Calculated properties

Cu5NiPt2 (space group No. 55), neutral antisite Cu on the Pt sublattice (Cu_Pt), 32-atom cell, from the pure elements by r2SCAN+rVV10 => defect formation energy 0.55 eV
Ca2Pt4SnSi3 (space group P-4m2), neutral Si vacancy (5-fold site), 30-atom cell, from the pure elements by PET-OMat-S (machine-learned potential) => defect formation energy 1.85 eV
Nb2TaSi2 (space group No. 127), neutral vacant Ta site (Va_Ta), 30-atom cell, from the pure elements by DFT (r2SCAN) => defect formation energy 2.20 eV
Ga4ZnMgO8 (space group No. 12), neutral O interstitial (O_i), 28-atom cell, from the pure elements by SevenNet-l3i5 (machine-learned potential) => defect formation energy 2.46 eV
MgCdZn2Te4 (space group I-4), neutral Cd-on-Zn antisite (site 1 of 2), 40-atom cell, from the pure elements by DFT-PBEsol => defect formation energy 0.07 eV
NaAgV2O4F4 (space group P2/c), neutral Cu interstitial, 48-atom cell, from the pure elements by DFT (LDA) (remark: doubtful: it includes the strain energy of another functional's geometry) => defect formation energy 1.26 eV
Ga2CuMg6 (space group No. 189), neutral antisite Ga on the Mg sublattice (Ga_Mg) (12-fold site), 27-atom cell, from the pure elements by PET-MAD-S 1.6 (machine-learned potential) => defect formation energy -0.10 eV
X2-Sc2SiO5, neutral Si interstitial (Si_i), 32-atom cell, from the pure elements by DFT-PBEsol => defect formation energy 4.43 eV